| Compound | Symmetry | Functional | Result |
|---|---|---|---|
| TiNi9Ge2 | P4/mmm | r²SCAN | shear modulus of elasticity 95 GPa; Young modulus 248 GPa |
| film of rhombohedral Al₂O₃(0001) on trigonal MgO₂H₂(0001) | - | r2SCAN+rVV10 | work of separation 1.21 J/m2; shortest film–substrate distance 1.69 Å; interface dipole potential step ΔV 3.96 eV |